[transition-state theory on r2SCAN+rVV10] bare W(110) surface, reaction MoCl5 → MoCl5* (between the inhibitors) at a full inhibitor layer of butylamine (bound by BuNH2 → C4H10N* + ½ H2; 6.1 per nm²), less one molecule per cell,, in-plane cell area 1.48 nm², pressure of the gas 10 Pa (remark: not checked against measurements; from a constrained structure, not a true saddle; the adsorbed precursor is ionized, so this holds only at about one per cell; the top may be a constrained point on the way into the layer; with estimated vibrations): log10 of net reaction events per site per second at 250 °C, disregarding competing reactions = 4.1, log10 of net reaction events per site per second at 400 °C, disregarding competing reactions = 4.1, log10 of net reaction events per site per second at 550 °C, disregarding competing reactions = 4.0
[transition-state theory on HSE06-D3(BJ)//r2SCAN+rVV10] a-Al2O3 (7.2 OH/nm²), reaction [C6H6N]* + Mo(MeCp)(CO)2(NO) → [C6H6N]Mo(MeCp)(CO)(NO)* + CO (Mo(MeCp)(CO)2(NO) = dicarbonyl(methylcyclopentadienyl)(nitrosyl)molybdenum) at a full inhibitor layer of aniline (bound by aniline + OH* → C6H6N* + H2O; 4.5 per nm²), less one molecule per cell,, in-plane cell area 1.11 nm², pressure of the gas 10 Pa (remark: not checked against measurements; an unconfirmed saddle; one patch of a glass that a learned potential made; the slab has a lower form; with estimated vibrations): log10 of net reaction events per site per second at 150 °C, disregarding competing reactions = -22.1, log10 of net reaction events per site per second at 250 °C, disregarding competing reactions = -18.4, log10 of net reaction events per site per second at 350 °C, disregarding competing reactions = -15.8
[transition-state theory on rev-vdW-DF2//r2SCAN+rVV10] a-HfO2 (6.7 OH/nm²), reaction TiCl4 → TiCl3* + Cl*, in-plane cell area 1.19 nm², pressure of the gas 10 Pa (remark: this method missed its lab check on sticking probabilities; a lower path may exist; a proton moves first, over the path's highest saddle; includes a surface proton's move; one patch of a glass that a learned potential made; other bonds change too; the adsorbed molecule has a nearly broken bond; the product can fall back, so it assumes a further step that takes 1 s): log10 of net reaction events per site per second at 150 °C, disregarding competing reactions = -5.0, log10 of net reaction events per site per second at 250 °C, disregarding competing reactions = -4.1, log10 of net reaction events per site per second at 350 °C, disregarding competing reactions = -4.4, log10 of net reaction events per site per second at 450 °C, disregarding competing reactions = -5.7
[transition-state theory on rev-vdW-DF2//r2SCAN+rVV10] Ru(0001), with a quarter layer of O in hcp hollows (2×2), reaction Ru(dmbd)(CO)3 → Ru(dmbd)(CO)2* + CO* (Ru(dmbd)(CO)3 = tricarbonyl(2,3-dimethylbutadiene)ruthenium), 1.01 nm² cell, gas at 10 Pa (remark: this method missed its lab check on sticking probabilities; the product can fall back, so it assumes a further step that takes 1 s): log10 of net reaction events per site per second at 150 °C, disregarding competing reactions = 2.1, log10 of net reaction events per site per second at 250 °C, disregarding competing reactions = 1.8, log10 of net reaction events per site per second at 350 °C, disregarding competing reactions = 1.6, log10 of net reaction events per site per second at 450 °C, disregarding competing reactions = 1.5
[transition-state theory on optB88-vdW//r2SCAN+rVV10] TiN(111) + 1 ML O (next-layer N sites) + 1/3 ML H (on O), reaction O-H* + hexyne → O-(hexyne·H)* (hexyne = 3-hexyne), in-plane cell area 0.93 nm², pressure of the gas 10 Pa (remark: r2SCAN+rVV10 missed its lab check on sticking probabilities; a higher saddle may lie on the way; its electronic state is in doubt; the product can fall back, so it assumes a further step that takes 1 s): log10 of net reaction events per site per second at 150 °C, disregarding competing reactions = 0.7, log10 of net reaction events per site per second at 250 °C, disregarding competing reactions = -1.7, log10 of net reaction events per site per second at 350 °C, disregarding competing reactions = -3.8, log10 of net reaction events per site per second at 450 °C, disregarding competing reactions = -5.3
[transition-state theory on rev-vdW-DF2//r2SCAN+rVV10] dried a-SiO2 with strained, exposed Si sites and 1.4 free OH/nm², reaction MoOCl4 → MoOCl3* + Cl*, in-plane cell area 1.45 nm², pressure of the gas 10 Pa (remark: this method missed its lab check on sticking probabilities; a higher saddle may lie on the way; an upper limit; no saddle was found; one patch of a glass that a learned potential made; the slab has a lower form): log10 of net reaction events per site per second at 150 °C, disregarding competing reactions = 4.2, log10 of net reaction events per site per second at 250 °C, disregarding competing reactions = 4.2, log10 of net reaction events per site per second at 350 °C, disregarding competing reactions = 4.1, log10 of net reaction events per site per second at 450 °C, disregarding competing reactions = 3.7
[transition-state theory on r2SCAN+rVV10] bare Mo(110) surface, reaction MoOCl4 → MoOCl3* + Cl* at a full inhibitor layer of ethanol (bound by EtOH → C2H5O* + ½ H2; 5.9 per nm²), in-plane cell area 1.54 nm², pressure of the gas 10 Pa (remark: not checked against measurements; a product has no bond to the surface, and might desorb; an upper limit; the adsorbed precursor is ionized, so this holds only at about one per cell; the inhibitors move aside, over an unknown barrier; with estimated vibrations): log10 of net reaction events per site per second at 250 °C, disregarding competing reactions = 4.2, log10 of net reaction events per site per second at 400 °C, disregarding competing reactions = 4.1, log10 of net reaction events per site per second at 550 °C, disregarding competing reactions = 4.1
[transition-state theory on optB88-vdW//r2SCAN+rVV10] bare Pt(111) surface, reaction HfCl4 → HfCl3* + Cl* at a full inhibitor layer of (dimethylamino)trimethylsilane (bound by SiMe3(NMe2) → SiC5H14N* + ½ H2; 1.8 per nm²), less one molecule per cell,, in-plane cell area 1.67 nm², pressure of the gas 10 Pa (remark: not checked against measurements; an unconfirmed saddle; the product can fall back, so it assumes a further step that takes 1 s; with estimated vibrations): log10 of net reaction events per site per second at 150 °C, disregarding competing reactions = -1.9, log10 of net reaction events per site per second at 250 °C, disregarding competing reactions = -1.4, log10 of net reaction events per site per second at 350 °C, disregarding competing reactions = -1.0
[transition-state theory on rev-vdW-DF2//r2SCAN+rVV10] hydroxylated m-ZrO2(-111) with 4.5 bridging OH/nm², reaction Zr(NMe2)4 → Zr(NMe2)3* + NMe2* (Zr(NMe2)4 = tetrakis(dimethylamido)zirconium) at a full inhibitor layer of (dimethylamino)trimethylsilane (bound by SiMe3(NMe2) + H* → SiC3H9* + C2H7N; 3.0 per nm²), less one molecule per cell,, in-plane cell area 1.33 nm², pressure of the gas 10 Pa (remark: not checked against measurements; from a constrained structure, not a true saddle; other bonds change too; the product can fall back, so it assumes a further step that takes 1 s; with estimated vibrations): log10 of net reaction events per site per second at 150 °C, disregarding competing reactions = -9.9, log10 of net reaction events per site per second at 250 °C, disregarding competing reactions = -10.9, log10 of net reaction events per site per second at 350 °C, disregarding competing reactions = -12.5
[transition-state theory on r2SCAN+rVV10] bare Cu(111) surface, reaction ethanedithiol → C2H5S2* + H* (by S-H scission; ethanedithiol = 1,2-ethanedithiol), in-plane cell area 0.88 nm², pressure of the gas 10 Pa (remark: this method missed its lab check on sticking probabilities; assumes that the H is carried off): log10 of net reaction events per site per second at 150 °C, disregarding competing reactions = 4.4, log10 of net reaction events per site per second at 250 °C, disregarding competing reactions = 4.4, log10 of net reaction events per site per second at 350 °C, disregarding competing reactions = 4.3, log10 of net reaction events per site per second at 450 °C, disregarding competing reactions = 4.3
[transition-state theory on HSE06-D3(BJ)//r2SCAN+rVV10] Cu2O(100) model of the Cu native oxide, with 5.6 bridging OH sites per nm², reaction O-H* + HfCp2Cl2 → O-Hf(C5H5)Cl2* + CpH (HfCp2Cl2 = dichlorobis(cyclopentadienyl)hafnium), in-plane cell area 1.43 nm², pressure of the gas 10 Pa (remark: r2SCAN+rVV10 missed its lab check on sticking probabilities; with estimated vibrations): log10 of net reaction events per site per second at 150 °C, disregarding competing reactions = -4.0, log10 of net reaction events per site per second at 250 °C, disregarding competing reactions = -2.3, log10 of net reaction events per site per second at 350 °C, disregarding competing reactions = -2.2, log10 of net reaction events per site per second at 450 °C, disregarding competing reactions = -2.1
[transition-state theory on r2SCAN+rVV10] non-crystalline Si3N4 with 4.3 surface NH2 and 4.3 surface NH per square nanometer, reaction [C2H3O2]* + Ru(cymene)(chd) → [C2H3O2]Ru(cymene)* + chd (Ru(cymene)(chd) = (1,3-cyclohexadiene)(p-cymene)ruthenium) at a full inhibitor layer of acetic acid (bound by AcOH + NH2* → C2H3O2* + NH3; 4.3 per nm²), in-plane cell area 1.16 nm², pressure of the gas 10 Pa (remark: not checked against measurements; from a constrained structure, not a true saddle; its edge-sharing tetrahedra may be unusually reactive; one patch of a glass that a learned potential made; the slab has a lower form; the true top may be higher; with estimated vibrations): log10 of net reaction events per site per second at 150 °C, disregarding competing reactions = -32.1, log10 of net reaction events per site per second at 250 °C, disregarding competing reactions = -26.1, log10 of net reaction events per site per second at 350 °C, disregarding competing reactions = -22.1
[transition-state theory on ωB97M-V//r2SCAN+rVV10] Si(100)-(2×1), with one H on each dimer atom, reaction SiMe3(NMe2) → SiMe3* + NMe2* (opening one of the surface's Si-Si bonds; SiMe3(NMe2) = (dimethylamino)trimethylsilane), 1.18 nm² cell, gas at 10 Pa (remark: r2SCAN+rVV10 missed its lab check on sticking probabilities; the product can fall back, so it assumes a further step that takes 1 s; with estimated vibrations): log10 of net reaction events per site per second at 150 °C, disregarding competing reactions = -22.2, log10 of net reaction events per site per second at 250 °C, disregarding competing reactions = -18.3, log10 of net reaction events per site per second at 350 °C, disregarding competing reactions = -15.8, log10 of net reaction events per site per second at 450 °C, disregarding competing reactions = -15.3
[transition-state theory on r2SCAN+rVV10] native cobalt oxide, modelled as wurtzite CoO(0001) with 5.7 bridging OH/nm², reaction [C5H7O2]* + Ru(tmm)(CO)3 → [C5H7O2]Ru(tmm)(CO)2* + CO (Ru(tmm)(CO)3 = tricarbonyl(trimethylenemethane)ruthenium) at a full inhibitor layer of acetylacetone (enol) (bound by Hacac + OH* → C5H7O2* + H2O; 2.8 per nm²), in-plane cell area 1.40 nm², pressure of the gas 10 Pa (remark: not checked against measurements; from a constrained structure, not a true saddle; other bonds change too; the final products' energy is unknown; with estimated vibrations): log10 of net reaction events per site per second at 150 °C, disregarding competing reactions = -48.9, log10 of net reaction events per site per second at 250 °C, disregarding competing reactions = -39.7, log10 of net reaction events per site per second at 350 °C, disregarding competing reactions = -33.4
[transition-state theory on rev-vdW-DF2//r2SCAN+rVV10] amorphous InGaZnO4 with 6.9 OH per nm², reaction MoO2Cl2 → MoO2Cl* + Cl*, 1.16 nm² cell, gas at 10 Pa (remark: this method missed its lab check on sticking probabilities; no saddle was found; one patch of a glass that a learned potential made; the adsorbed molecule has a nearly broken bond; the product can fall back, so it assumes a further step that takes 1 s; the slab has a lower form): log10 of net reaction events per site per second at 150 °C, disregarding competing reactions = 4.3, log10 of net reaction events per site per second at 250 °C, disregarding competing reactions = 4.1, log10 of net reaction events per site per second at 350 °C, disregarding competing reactions = 1.7, log10 of net reaction events per site per second at 450 °C, disregarding competing reactions = -0.3
[transition-state theory on optB88-vdW//r2SCAN+rVV10] AlN(0001) with every outermost Al atom capped, 75% by NH2 and 25% by NH3, reaction N-H* + Hf(OtBu)4 → N-Hf(OtBu)3* + tBuOH (Hf(OtBu)4 = tetrakis(tert-butoxo)hafnium), in-plane cell area 1.00 nm², pressure of the gas 10 Pa (remark: r2SCAN+rVV10 missed its lab check on sticking probabilities; crowded by its periodic images; the polar slab has an unscreened field): log10 of net reaction events per site per second at 150 °C, disregarding competing reactions = -5.1, log10 of net reaction events per site per second at 250 °C, disregarding competing reactions = -4.4, log10 of net reaction events per site per second at 350 °C, disregarding competing reactions = -4.9, log10 of net reaction events per site per second at 450 °C, disregarding competing reactions = -5.2